DFT results

a mean-field microkinetic model on optB88-vdW//rev-vdW-DF2 (worse than guessing on published processes) gives thermal atomic layer deposition of Ni2Si by sequential exposure to Ni(PF3)4, SiCl4 and H2 on the Ni-terminated (100) surface of δ-Ni2Si (lattice parameters b < a < c) (doses: 10 Pa for 2 s then 100 Pa for 10 s then 100 Pa for 10 s, with 5 s purges) (remark: this model missed its lab check; growth from the precursor alone may be false; self-limited growth; growth that counts as self-limited may still rise with the dose) a net Ni gain per ALD cycle at a substrate temperature of 400 °C of 1.0 atoms/nm² and a net Si gain per ALD cycle at a substrate temperature of 400 °C of 0.40 atoms/nm². a mean-field microkinetic model on rev-vdW-DF2 (worse than guessing on published processes) predicts that thermal ALD of NiSi on Ni/Si-terminated NiSi(111) from Ni(iPr-amd)2, then SiH3CH3 (doses: 10 Pa for 2 s then 100 Pa for 10 s, with 5 s purges, iPr-amd: N,N'-diisopropylacetamidinate) (remark: this model missed its lab check; growth from the precursor alone may be false; the precursor already loosens a ligand as it lands; the model has no sink for the precursor's carbon, so any that stays limits growth; no growth of NiSi, with solid C favoured; that may be false, as this functional puts deposition too far uphill; not yet steady) has a net Ni gain per ALD cycle at a substrate temperature of 100 °C of 0.0052 atoms/nm², a net Si gain per ALD cycle at a substrate temperature of 100 °C of 0.00 atoms/nm², a net Ni gain per ALD cycle at a substrate temperature of 200 °C of 0.00 atoms/nm², a net Si gain per ALD cycle at a substrate temperature of 200 °C of 0.0052 atoms/nm², a net Ni gain per ALD cycle at a substrate temperature of 300 °C of 0.00 atoms/nm² and a net Si gain per ALD cycle at a substrate temperature of 300 °C of 0.033 atoms/nm². a mean-field microkinetic model on optB88-vdW//rev-vdW-DF2 (worse than guessing on published processes) predicts that thermal ALD of NiSi2 on Si-terminated NiSi2(111) from NiCp(NO), then SiH4, then H2 (doses: 10 Pa for 2 s then 100 Pa for 10 s then 100 Pa for 10 s, with 5 s purges) (remark: this model missed its lab check; growth from the precursor alone may be false; the model has no sink for the precursor's carbon, so any that stays limits growth; saturation is unsure, as dense layers rebuild the surface; no growth of NiSi2, with solid SiO2 favoured; that may be false, as this functional puts deposition too far uphill; not yet steady) has a net Ni gain per ALD cycle at a substrate temperature of 300 °C of 0.00 atoms/nm² and a net Si gain per ALD cycle at a substrate temperature of 300 °C of 0.00 atoms/nm².